Computed values

Compound, Symmetry, System, Theory, Remark, Activation energy of diffusion at a fixed vacancy concentration [eV]
TaSi2, P6_222, "Rh diffusion via vacancies, substitutional on the Si site, paired with V_Si", r²SCAN, this method missed its lab check, 0.69